DFT results

* Sn2Ti5Cu7Na14O28 (No. 2): r2SCAN+U, with HSE06's ε∞ highest optical phonon frequency for q → 0 including the nonanalytic term 677 cm⁻¹, birefringence Δn at zero frequency 2.78